orthorhombic FeCoPtNi (Pmmm), Zn_Co, x_Zn = 25% / DFT-LDA / electronic DOS in a window of about ±0.4 eV centered on the Fermi energy 0.856 states/eV per atom / spin polarisation of the electronic states near the Fermi level -41.61 % / net μ_spin per cell 19.88 μ_B / largest atomic spin magnetic moment 2.856 μ_B
monoclinic ZrTiSi2O8 (Pm), N_O (site 5 of 6), x_N = 12.5% / DFT (PBEsol) / net μ_spin per cell 1 μ_B / largest atomic spin magnetic moment 0.528 μ_B
orthorhombic Al2GaAs3 (Imm2) / HSE06 hybrid DFT / calculated VBM–CBM gap 2.1 eV
tetragonal ordered Sr0.375Ca0.625 (I4/mmm) / SevenNet-l3i5 (machine-learned potential) / atomic volume 47 Å³ per atom